DFT results

* Sc2Hg3Sb4 (space group P-43m), P = 1 GPa: HSE06 calculated lowest direct band-gap energy E_dir 1.158 eV
* Zn3SSeTe (space group P3m1): r2SCAN0 calculated lowest direct band-gap energy E_dir 2.237 eV
* SiS2-type BeCl2, uniaxially strained by +1.5% along [001]: LDA calculated lowest direct band-gap energy E_dir 6.343 eV
* InNbO4 (space group Cmmm), +2% isotropic strain within the (001) plane: PBE calculated lowest direct band-gap energy E_dir 1.967 eV
* SnTe (space group P6_3/mmc), wurtzite input cell: PBEsol calculated lowest direct band-gap energy E_dir 0.338 eV [expt.: SnTe (Fm-3m): band gap = 0.18 eV]
* ZnBe2N2 (space group P-3m1): GW (G0W0@LDA) calculated lowest direct band-gap energy E_dir 5.076 eV
* InGaPAs (space group R3m), -1% biaxial strain in the (0001) plane: HSE06 calculated lowest direct band-gap energy E_dir 0.758 eV
* W2Mo2SeTe7 (space group Pm): GLLB-SC calculated lowest direct band-gap energy E_dir 1.217 eV